Boltzmann equation in r²SCAN gives AgBaP (space group P6₃/mmc) a directionally averaged lattice thermal conductivity κL at 300 K from the r2SCAN phonon BTE of 3.74 W/(m·K), a ratio of the largest to the smallest principal lattice thermal conductivity at 300 K calculated with r2SCAN of 1.1, a lattice thermal conductivity along the least conductive direction at 300 K (r2SCAN) of 3.65 W/(m·K) and a mean phonon Γ/ω at 300 K (r2SCAN BTE) of 1.4 %.